First-principles data

Task: estimate the r2SCAN+rVV10 result for wurtzite AlN alloyed with Ca and Si at 12.5% and 12.5% of the cation sites, respectively (zero external stress, random alloy modelled by one Al36Ca6Si6N48 SQS) (remark: this method missed its lab check).
Answer: optical dielectric constant normal to the c-axis 4.43 and high-frequency relative permittivity ε_∞ along c 4.55